LiW₂BO₈ (space group Pnn2, #34)
functional: r2SCAN
formation energy per atom: -2.37 eV per atom

Na₄AgBr₅ (space group R3̄m, #166)
functional: r2SCAN+rVV10
formation energy per atom: -1.53 eV per atom

K₂NaNiF₆ (space group I4/mmm, #139)
functional: r2SCAN+U
formation energy per atom: -2.67 eV per atom

NbNi₂ (space group Immm, #71)
functional: r2SCAN
formation energy per atom: -0.21 eV per atom

NaPH₂ (sodium phosphanide) (space group Fddd, #70)
functional: r2SCAN
formation energy per atom: -0.25 eV per atom

Ca₂Rh₃Be (space group R3̄m, #166)
functional: r2SCAN
formation energy per atom: -0.43 eV per atom

Cs₂GeF₆ (caesium hexafluorogermanate) (space group Fm3̄m, #225)
functional: r2SCAN
formation energy per atom: -3.02 eV per atom

Zn₂GeSe₄ (space group I4̄, #82)
functional: HSEsol
formation energy per atom: -0.61 eV per atom